With r²SCAN+rVV10, we obtain for Tc3W3RbCsSb3Se3 [P21/m, No. 11] a density of 7.52 g/cm³, an energy above competing phases of 96 meV/atom and a cohesive energy of 4.91 eV/atom.
With r2SCAN, we obtain for Ga4Hf3O12 [C2/m] a density of 7.29 g/cm³, an energy above competing phases of 47 meV/atom and a cohesive energy of 6.25 eV/atom.
With r²SCAN+rVV10, we obtain for Mg8Hg3MoSbTe11 [P1] a density of 4.99 g/cm³, an energy above competing phases of 159 meV/atom and a cohesive energy of 2.79 eV/atom.
With r2SCAN, we obtain for LaCaGe3 [Cmcm, No. 63] a density of 5.45 g/cm³, an energy above competing phases of 29 meV/atom, a cohesive energy of 4.27 eV/atom and a states at Fermi level of 0.50 per eV per atom.
Calculations on Mg2CrVN4 [P2/m] with r2SCAN yield a density of 4.71 g/cm³, an energy above competing phases of 38 meV/atom, a cohesive energy of 4.89 eV/atom and a states at Fermi level of 0.14 per eV per atom.
Calculations on Al4Mg19Ba6 [F-43m, No. 216] with r2SCAN yield a density of 2.80 g/cm³, an energy above competing phases of 7 meV/atom, a cohesive energy of 2.16 eV/atom and a states at Fermi level of 0.46 per eV per atom.
Calculations on Ba2LaZr3AsO8 [Pmma] with r2SCAN yield a density of 6.02 g/cm³, an energy above competing phases of 55 meV/atom and a cohesive energy of 6.70 eV/atom.
Calculations on Li6ZnGe3Te2S8 [C2] with r²SCAN+rVV10 yield a density of 3.23 g/cm³, an energy above competing phases of 24 meV/atom and a cohesive energy of 3.59 eV/atom.